{"formula": "clean (111) surface of copper", "case": "surface Cu atom (bonded to H and 9 Cu, and to Si of the adsorbate; 0.1 Å above the adsorbate-free surface's top heavy atom; one of 4 alike) beside intact adsorbed trisilylamine, adsorption density 1.14 nm⁻²", "xc": "r²SCAN+rVV10", "bond length Cu-H [Å]": 1.63, "shortest bond length Cu-Cu [Å]": 2.49, "longest bond length Cu-Cu [Å]": 2.56, "bond length Cu-Si (to the adsorbate) [Å]": 2.40}